First-principles data

crystal  functional  remark  result
P63/mmc MnBi(10-10) on Fd-3m Si(110)  r2SCAN+rVV10  -  shortest nearest-neighbor distance across the interface 2.52 Å; interface dipole (ID) -0.55 eV
TiGe2(010)/Ge(001) interface  r2SCAN  an idealized interface; this method failed its lab check  electron Schottky barrier height 0.32 eV; Schottky barrier height to p-type material, φ_Bp 0.03 eV